First-principles data

compound	system	theory	remark	result
single Ru adatom on Co(0001) with Cu in a quarter of its top layer	-	r2SCAN+rVV10	not checked against measurements; the added element's arrangement is assumed	E_d (hopping, easiest direction) 0.626 eV
tetragonal HfO₂ in P42/nmc with Si on 6.25% of cation sites, dopants filling adjacent cation planes in sequence, normal to b of the polar phase	Hf₃₀Si₂O₆₄ supercell, cell shape and volume relaxed to zero stress	DFT (LDA)	not checked against measurements	shortest pseudocubic lattice parameter 4.993 Å; length of the middle pseudocubic axis 5.000 Å; longest edge of the pseudocubic cell 5.054 Å
P42/nmc-phase ZrO₂ whose cation sites are 3.12% Sr and whose O sites are 1.56% vacant, the vacancies compensating the dopant	Zr₃₁SrO₆₃ SQS supercell, one configuration, matched to the polar phase's (001) plane at -3% biaxial strain, own lowest-energy orientation	DFT-PBEsol	the same calculation in r2SCAN+rVV10 missed its lab check	direction-averaged clamped-strain static permittivity 41.8; static relative permittivity perpendicular to the film (constant strain, fourfold axis normal to the film) 21.3; ε_min^S (static, smallest principal value) 21.3; intermediate principal value of the clamped static dielectric tensor 46.6; highest principal component of the static clamped-strain permittivity 57.4
In-Ga-O in the amorphous phase (In:Ga at. ratio 1:1)	O atom (bonded to 1 In and 2 Ga; 2.66 Å from the defect) at interstitial H (charge -1; as a hydroxyl; nearest metals Ga at 2.4 Å, In at 2.6 Å, Ga at 2.9 Å, Ga at 3.0 Å and Ga at 3.1 Å)	LAK on r2SCAN geometries	such values missed their lab check; a learned potential made the glass; metals trap two of the electrons, and in HSE06 such forms are almost never as stable as charge +1; includes a lasting rearrangement of the glass	¹⁷O C_Q 4.06 MHz